{"formula": "1T-titanium ditelluride", "case": "+4.5% shear, axes [1-100] and [0001]", "xc": "DFT-LDA", "N(E) within ~0.2 eV of EF [states/eV per atom]": 0.513, "average Fermi velocity [10⁵ m/s]": 3.936}
{"formula": "SrHfAu2Ga2", "sg": "P-6m2, no. 187", "xc": "r2SCAN meta-GGA", "N(E) within ~0.2 eV of EF [states/eV per atom]": 0.279, "free-carrier plasma energy averaged over all directions [eV]": 3.640, "ħω_p,ab [eV]": 3.967, "Drude plasma energy ħω_p along the c axis [eV]": 2.877, "ρ0λ averaged over transport directions [10⁻¹⁶ Ω m²]": 25.62, "product of resistivity and electron mean free path in the ab plane [10⁻¹⁶ Ω m²]": 24.91}
{"formula": "HgAl2PbBr4", "sg": "C2/m, no. 12", "xc": "r2SCAN meta-GGA", "N(E) within ~0.2 eV of EF [states/eV per atom]": 0.153}
{"formula": "SrIrCuZn", "sg": "R3m", "xc": "mBEEF", "N(E) within ~0.2 eV of EF [states/eV per atom]": 0.418, "average Fermi velocity [10⁵ m/s]": 5.029}